DFT results

Lu$_{4}$S$_{5}$O$_{3}$ (Cm) | r2SCAN+D4 (remark: doubtful: the cell and its end members may not have kept one structure) | alloy formation enthalpy from the C2/m parent compounds LuO$_{2}$ and LuS$_{2}$ 90.48 meV/atom